Calculated properties

According to r2SCAN ΔSCF, the Ag_Zn–Mg_Zn center in wurtzite ZnO (charge -1, atom: O with 1 Mg at 1.91 Å, 2 Zn at 1.91 Å and 1 Ag at 2.28 Å, 1.9 Å from the defect) (remark: such values missed their lab check) has an O 1s core-level shift relative to the perfect crystal of -1.18 eV, an initial-state O 1s binding-energy shift with respect to the pristine crystal of -1.24 eV and a core-hole screening component of the oxygen 1s XPS chemical shift vs. the defect-free crystal of 0.06 eV.
At the rev-vdW-DF2 level, the reaction Rh(EtCp)(cod)* → Rh(cod)* + (EtCp)* on Rh(111) precovered with 1.3 (EtCp) per nm² (1.57 nm² cell, cod: 1,5-cyclooctadiene) (remark: this method missed its lab check on clean surfaces' barriers; the path may rise further; only an estimate, as no saddle converged) shows an intrinsic activation energy of the surface step, from the adsorbed reactant of 0.92 eV.
According to PBE0-D3(BJ)//ωB97X-D3(BJ), the ligand-exchange pathway from WHF5 + SiH4 to WH2F4 + SiH3F in the gas phase (remark: not checked against measurements) has a H(TS) − H(separated reactants) at 298 K on the singlet (S = 0) surface of 20.5 kJ mol⁻¹.
At the PBE0-D3(BJ) on r2SCAN+rVV10 geometries level, the reaction Si-CH3 + CH3OH → Si-OCH3 + CH4 of one molecule with one Si-CH3 bond in OSG (SiCOH) with one methyl group per Si atom (modeled as Si22C22O33H66) (attack at the Si of one SiO3C1 unit, 1.84 Å bond taken as typical, leaving C attached to 3 H and 1 Si at 110°, 111° and 113° to this bond) (remark: barely checked against measurements; the glass is a bond-switching model; probably about 0.2 eV too low, to judge by coupled cluster on molecules) shows a transition state energy E_TS (referenced to the free gas and pristine glass) of 2.06 eV and a barrier height from the molecule's lowest-energy configuration adjacent to the bond of 2.26 eV.
According to RPBE on r2SCAN+rVV10 geometries, a shorted FeCAP made of (001)-oriented Pca21 Hf0.5Zr0.5O2 and (111)-oriented, titanium-terminated TiN electrodes (8 cation planes thick, ordered alloy, rock-salt TiN strained to fit the film, abrupt single-domain model, polarization counted from cubic fluorite, polarized from bottom to top, with one added H atom between cation planes 2 and 3 from the bottom, one per 79 Å², neutral cell) (remark: not checked against measurements; the defect may be spread over several sites; the film became distorted at an interface) has a raw formation energy of an added H atom with respect to H2 at 0 K of 0.93 eV.
According to CCSD(T)//ωB97X-D3(BJ), the gas-phase dissociative electron attachment e⁻ + GeMe3(NCO) → GeMe2(NCO)⁻ + CH3 (remark: not checked against measurements) has a thermochemical reaction threshold ΔE(0 K) of 1.33 eV.
According to HSE06 on r2SCAN geometries, an O atom (bonded to 3 Ga; 2.88 Å from the defect) at an O vacancy holding two H (charge +2; as one H on metal and a hydroxyl; the missing O was bonded to 2 Ga and 1 Zn; nearest metals Ga at 1.8 Å, Zn at 2.2 Å, Ga at 2.9 Å, Zn at 3.1 Å and Ga at 3.2 Å) in amorphous Ga-Zn-O with Ga:Zn = 1:1 (remark: such values missed their lab check; a learned potential made the glass) has a nuclear quadrupole coupling constant C_Q of ¹⁷O of 5.78 MHz.
According to rev-vdW-DF2, the reaction Sc(acac)3* → Sc(CH3C(O)CHC(CH2)O)(acac)2* + H* on Al/Sc-terminated Al3Sc(111) precovered with 4.9 CH3 per nm² (2.03 nm² cell, acac: acetylacetonate) has a C-H bond length in the transition state (breaking bond) of 1.61 angstrom, a magnitude of the imaginary frequency at the transition state in the rigid-slab approximation of 1175 cm⁻¹, a net adsorbate charge at the transition state from Bader analysis of -3.24 e and a ZPE correction to the forward barrier of -0.18 eV.
At the r2SCAN+rVV10 level, Hf(MeCp)2Me(OMe) adsorbed on bare Ru(0001) (coverage 0.63 × 10¹⁴ cm⁻², molecular state) (remark: partly dissociated, with a bond stretched by over 18%; at best metastable, as a reacted form is lower in r2SCAN+rVV10) shows a maximum adsorption-induced Hf–O bond length change of 0.043 angstrom.
At the r2SCAN+rVV10 level, clean MgO(100) with adsorbed C2H4 (coverage 0.71 × 10¹⁴ cm⁻², molecular state) shows a ΔE_ads (negative means binding) of -0.32 eV.
At the ωB97M-V/C-PCM//B3LYP-D4 level, the aqueous cleavage of the Ti-O bond of Ti(OH)3-OTi(OH)3 (a cluster model of TiO2) by acid hydrolysis with H3O⁺ (no further explicit waters, etchant at 1 mol/L, hydrolysis) (remark: this method missed its lab check; includes the metal's uptake of water; the metal may hold too few waters; with so few waters the separated reactants lie too high, so the etchant seems too reactive; forms with a further bridge, which can be much lower, were left out) shows a ΔG_RC relative to isolated reactants (T = 25 °C) of -67.9 kJ mol⁻¹, a TS Gibbs energy relative to the separated reactants at 25 °C (Ti-O breaks, H transfers) of -3.8 kJ mol⁻¹ and a Gibbs free energy change from the separated reactants to the product complex at 25 °C of 1.0 kJ mol⁻¹.
According to binary-encounter-Bethe (BEB) theory on G0W0 levels//ωB97X-D3(BJ), gaseous SiCl3(Me-amd) (name: trichloro(N,N'-dimethylacetamidinato)silane) (remark: not checked against measurements) has an electron ionization (EI) cross-section peak energy of 71 eV.
According to r²SCAN, an O atom (neighbours Zn at 1.97 Å (which has 4 O), Zn at 2.00 Å (3 O), Zn at 2.06 Å (4 O), Zn at 2.16 Å (4 O); 1.76 Å from the defect) at an O vacancy holding one H (charge -1; as H on metal; the missing O was bonded to 1 Ga and 3 Zn; nearest metals Ga at 1.7 Å, Zn at 1.8 Å, Zn at 2.3 Å, Zn at 2.6 Å and Zn at 3.1 Å) in amorphous Ga-Zn-O with Ga:Zn = 1:5 (remark: such values missed their lab check; a learned potential made the glass; it may ionize in a larger cell; metals trap two of the electrons, and in HSE06 such forms are almost never as stable as charge +1; the sign means little, as η is near 1) has a nuclear quadrupole coupling constant C_Q of ¹⁷O of 1.55 MHz and a η (EFG) of 0.97.
According to r²SCAN, an In atom (bonded to 6 O; 3.98 Å from the defect) at an O vacancy holding one H (charge -1; as H on metal; the missing O was bonded to 1 In and 2 Ga; nearest metals Ga at 1.7 Å, Ga at 1.9 Å, In at 2.2 Å, In at 3.2 Å and Ga at 3.5 Å) in amorphous In-Ga oxide (In:Ga = 1:2) (remark: such values missed their lab check, which had only other elements; a learned potential made the glass; the structure isn't a minimum in HSE06; metals trap two of the electrons, and in HSE06 such forms are almost never as stable as charge +1) has a ¹¹⁵In NQCC (C_Q) of -155 MHz and a η (EFG) of 0.83.
According to r²SCAN, NbN (Fm-3m) (shear plane (110), shear direction [001], remaining stresses zero) (remark: in r2SCAN the structure is unstable, or nearly so, even before it's strained) has a Cauchy shear stress at 35% shear strain of 32.8 GPa, a Cauchy shear stress at 38.5% shear strain of 40.2 GPa, a Cauchy shear stress at 42% shear strain of 48.2 GPa, a Cauchy shear stress at 45.5% shear strain of 56.4 GPa, a Cauchy shear stress at 47.2% shear strain of 59.8 GPa and a Cauchy shear stress at 48.1% shear strain of 61.4 GPa.
According to transition-state theory with Eckart tunneling on r2SCAN-D4//ωB97X-D3(BJ), SiF4 + GeH3 → SiF3 + GeH3F (abstraction, gas phase) has a log10(k_∞/cm³ molecule⁻¹ s⁻¹) at 100 °C of -33.7, a log10(k_∞/cm³ molecule⁻¹ s⁻¹) at 200 °C of -29.2, a log10(k_∞/cm³ molecule⁻¹ s⁻¹) at 300 °C of -26.3 and a log10(k_∞/cm³ molecule⁻¹ s⁻¹) at 400 °C of -24.2.
At the r²SCAN level, the Ag_Zn–H_i center in zinc blende ZnS (charge 0, atom: S with 3 Zn at 2.29 to 2.31 Å and 1 Ag at 2.42 Å, 2.4 Å from the defect) shows a S Bader charge q (ground state) of -0.90 e and a Bader charge difference Δq of S (defective minus pristine crystal) of 0.04 e.
According to transition-state theory on r2SCAN+rVV10, the etch step (*CH2)(*O)2SiF + H(g) → (*CH2)(*O)SiHF + *O• (H• breaking the Si-O back bond, from the Si side; CH2 in place of one of the site's O neighbours) on (101)-oriented α-cristobalite SiO2 with 4.9 single surface silanol groups per square nanometer (in-plane cell area of 1.63 nm²) (remark: this method missed its lab check on barriers; a lower path may exist; semilocal DFT tends to lower or remove radicals' barriers; the saddle may be that of another motion) has a log10 of the forward rate per vacant site (s⁻¹) from the gas at a reactant partial pressure of 1 Torr and 25 °C of -31.3, a log10 of the forward rate per vacant site (s⁻¹) from the gas at a reactant partial pressure of 1 Torr and 250 °C of -15.8 and a log10 of the forward rate per vacant site (s⁻¹) from the gas at a reactant partial pressure of 1 Torr and 600 °C of -7.5.
According to HSE, the Ca_Al–Hf_Al center in sapphire (Al2O3) (charge +2, spin 1, about C1 symmetry, nucleus: O with 4 Al at 1.87 to 2.20 Å and 1 O at 2.14 Å, with the most spin) has a ¹⁷O isotropic hyperfine coupling constant of -28.3 MHz, an axial component of the ¹⁷O hyperfine tensor, (A∥ − A_iso)/2 of -43.0 MHz, a ¹⁷O quadrupolar coupling constant C_Q of -8.99 MHz, a quadrupole asymmetry parameter of 0.36, a net unpaired spin inside the atomic Voronoi polyhedron of 0.524 electrons and an atomic s spin population ρ_s (PAW sphere) of 0.011 electrons.
According to GGA-PBEsol, a foreign Co atom on the (100) crystal face of Cu (Fm-3m) (unreconstructed vicinal (9 -1 1) surface, steps along [011], terrace width 11.4 Å, one Co per 7.6 Å of step length, Co adatom attached to the step) has an atomic magnetic moment of cobalt of 1.8 μ_B.
According to DD-r2SCAN, the N_O–Zn_Ga center in InGaZnO4 (P2/m) (with an ordered cation distribution, O site with local environment 2 Ga + 2 Zn, mean neighbour distance 1.99 Å, net spin moment 2 μB when the charge is +2 and 1 μB when it is +1, in a metastable geometry when it is +2) (remark: one charge is never the lowest (negative U)) has a configuration-coordinate difference ΔQ between the q = +2 and q = +1 equilibrium geometries of 4.64 amu^½ Å and a ΔR_max between charge states +2 and +1 of 0.39 angstrom.
At the HISS level, interstitial O near the interface of SiO2 on Si0.5Ge0.5(001) strained to Si (0.9 Å into the Si0.5Ge0.5 from interface 2, bonded to 1 Ge + 1 Si at charge 0, bonded to 2 Si at charge -2, Fermi level at the VBM of Si0.5Ge0.5, against O2 molecules) (remark: one site in one model; its rebonding leaves an atom further out short of a bond; its depth differs with its charge; not checked against measurements) shows a formation energy of the -1 charge state of -1.34 eV and a formation energy of the -2 charge state of -0.27 eV.
According to r2SCAN ΔSCF, a Zn atom (neighbours O at 1.85, 1.86 and 2.01 Å; nearest metal Zn at 2.86 Å; 2.15 Å from the defect) at an O vacancy (charge +2; the missing O was bonded to 1 In and 3 Zn; nearest metals Zn at 1.8 Å, Zn at 2.0 Å, Zn at 2.2 Å, In at 2.4 Å and Ga at 3.5 Å) in amorphous oxide with a metal composition of In:Ga:Zn = 1:1:4 (remark: not checked against measurements; a learned potential made the glass; without the cell's charged background, about 0.2 eV higher per unit of positive charge) has a Zn 2p core-level shift (CLS) from the mean Zn binding energy in the pristine film of 0.65 eV.
At the DD-PBE0 on HSE06 geometries level, the point defect Ag_C in diamond (C) (charge +1, spin 1, about C3v symmetry, nucleus: C with 4 C at 1.53 to 1.55 Å, 2.29 Å from the atom with the most spin, mean of 3 alike) shows a ¹³C isotropic hyperfine parameter a_iso of 11.8 MHz, a dipolar ¹³C hyperfine coupling constant T (A∥ = a_iso + 2T) of 1.82 MHz and a net unpaired spin inside the atomic Voronoi polyhedron of 0.027 electrons.